Formula	System	Theory	Remark	Quadrupole coupling C_Q of ¹¹⁵In [MHz]	Field-gradient asymmetry η
amorphous phase of InGaZnO4 (3 K/ps quench)	In atom (bonded to 5 O; 3.44 Å from the defect) at an O vacancy holding two H (charge 0; as two H on metals; the missing O was bonded to 3 In and 1 Zn; nearest metals Zn at 1.9 Å, In at 2.2 Å, In at 2.2 Å, In at 2.3 Å and Ga at 3.1 Å)	r2SCAN	such values missed their lab check, which had only other elements; a learned potential made the glass	135	0.36